First-principles data

Calculations on Al6Be6C3S4Se5 [P1, No. 1] with DFT-r2SCAN yield an enthalpy of formation of -0.8 eV per atom.
Calculations on AgSn2Sb3 [Cc] with r2SCAN+rVV10 yield an enthalpy of formation of 0.1 eV per atom.
With DFT-r2SCAN, we obtain for BiSb2Sc3 [P6_3/mmc, No. 194] an enthalpy of formation of -1.0 eV per atom.
With r2SCAN+rVV10, we obtain for ordered Mg0.5Cd0.5In [I4/mmm, No. 139] an enthalpy of formation of 0.0 eV per atom.
Calculations on LiO6ScTi2 [R3, No. 146] with DFT-r2SCAN yield an enthalpy of formation of -3.3 eV per atom.
Calculations on CsMo3Ni2O12Tl [P2_13, No. 198] with r2SCAN+U yield an enthalpy of formation of -1.8 eV per atom.
Calculations on Ca2GeO4 [Pbca, No. 61] with DFT-r2SCAN yield an enthalpy of formation of -2.7 eV per atom.
Calculations on AuCl [P4_2/ncm, No. 138] with DFT-r2SCAN yield an enthalpy of formation of -0.3 eV per atom. In the lab, AuCl (I41/amd) shows a formation enthalpy of -35.2 kJ/mol (298 K).
With r2SCAN+rVV10, we obtain for InSe4Tl3 [I-42m, No. 121] an enthalpy of formation of -0.5 eV per atom.
Calculations on layered hexagonal MgMoN2 with DFT-HSE06 yield an enthalpy of formation of -0.9 eV per atom.
With DFT-r2SCAN, we obtain for NaSc2Se3 [P-3m1] an enthalpy of formation of -1.8 eV per atom.
Calculations on Cu2S3SeSnZn [P1, No. 1] with DFT-HSE06 yield an enthalpy of formation of -0.6 eV per atom.
With r2SCAN+rVV10, we obtain for defect chalcopyrite Ga2HgSe4 an enthalpy of formation of -0.6 eV per atom.
With DFT-r2SCAN, we obtain for B3BeSSc3 [P3m1, No. 156] an enthalpy of formation of -1.0 eV per atom.
Calculations on CsKSb2Sn2 [P3m1, No. 156] with r2SCAN+rVV10 yield an enthalpy of formation of -0.4 eV per atom.
With r2SCAN+rVV10, we obtain for ScZr2Ti3CuTe2 [Amm2] an enthalpy of formation of -0.6 eV per atom.